GaAl4As3N2 (No. 160)
functional: LDA
DOS within ~0.2 eV of E_F: 0.097 states/eV per atom

MgZr2C (No. 160), lattice fixed to that of MgTi2C
functional: HSEsol
DOS within ~0.2 eV of E_F: 0.571 states/eV per atom
mean Fermi speed: 3.281 10⁵ m/s

Si3CSn2 (No. 44), -0.75% biaxial strain parallel to (100)
functional: rVV10
DOS within ~0.2 eV of E_F: 0.135 states/eV per atom

scandium digermanide (No. 63), under biaxial strain of +2% in the (001) plane, other dimensions fixed
functional: HSE06
DOS within ~0.2 eV of E_F: 0.372 states/eV per atom
strain energy per atom: 8.604 meV atom⁻¹
direction-averaged in-plane stress σ_ip (positive for tension): 3.612 GPa